{"formula": "rhombohedral CoFe (112̄0)", "sg": "R3̄m", "case": "6.3 Å film", "xc": "PET-OMat-S (machine-learned potential)", "γ_surf [J/m²]": 2.45}
{"formula": "TlTaS3", "sg": "Pnma", "case": "(010) surface, 5.2 Å film", "xc": "PET-OMat-S (machine-learned potential)", "γ_surf [J/m²]": 0.27}
{"formula": "orthorhombic BiPO₄ (001)", "sg": "Cmcm", "case": "14.4 Å film", "xc": "r²SCAN", "γ_surf [J/m²]": 0.41}
{"formula": "GaAlN2", "sg": "Pmc21", "case": "(010) surface, 5.5 Å film", "xc": "GGA-PBE", "γ_surf [J/m²]": 1.50}
{"formula": "monoclinic Si₂CGe (010)", "sg": "Cm", "case": "3.4 Å film", "xc": "PET-OMat-S (machine-learned potential)", "γ_surf [J/m²]": 0.79}
{"formula": "tetragonal ZrO₂ (100)", "case": "9.0 Å film", "xc": "LDA", "remark": "doubtful: it includes the strain energy of another functional's geometry", "γ_surf [J/m²]": 1.75, "measured": "ZrO2 (tetragonal, P42/nmc): mean surface energy 0.9 J/m² (nanostructure, surface enthalpy, nanocrystalline samples, area from XRD crystallite size, oxide melt solution calorimetry)"}
{"formula": "orthorhombic MoB₄ (110)", "sg": "Immm", "case": "5.1 Å film", "xc": "GGA-PBE", "γ_surf [J/m²]": 1.98}
{"formula": "α-Ta₂C (101̄0)", "case": "8.0 Å film", "xc": "GGA-PBEsol", "γ_surf [J/m²]": 3.94}
{"formula": "tetragonal RbKBrI (110)", "sg": "P4/mmm", "case": "7.1 Å film", "xc": "PBE+D3(BJ)", "γ_surf [J/m²]": 0.17}
{"formula": "orthorhombic Ga₂AlSbAs₂ (100)", "sg": "Imm2", "case": "6.2 Å film", "xc": "revTPSS", "remark": "doubtful: it includes the strain energy of another functional's geometry", "γ_surf [J/m²]": 0.62}
{"formula": "tetragonal HfNi₄As₂ (001)", "sg": "P4₂/mnm", "case": "7.5 Å film", "xc": "PET-OMat-S (machine-learned potential)", "γ_surf [J/m²]": 1.51}
{"formula": "rhombohedral PbSnS₂ (101̄0)", "sg": "R3̄m", "case": "4.8 Å film", "xc": "MACE-MPA-0 (machine-learned potential)", "γ_surf [J/m²]": 0.18}